First-principles data

ωB97M-V//r2SCAN+rVV10 gives the reaction Si-H* + PH2(tBu) → Si-PH(tBu)* + H2 (PH2(tBu) = (tert-butyl)phosphine) on Si(100)-(2×1), with one H on each dimer atom (1.18 nm² cell) (remark: r2SCAN+rVV10 missed its lab check on barriers) an activation energy E_a referenced to the adsorbed state of 2.30 eV and a TS energy relative to separated reactants of 1.87 eV.